DFT-HSE06 predicts that BiSbSeTe2 [R3m] has a calculated energy band gap of 0.47 eV.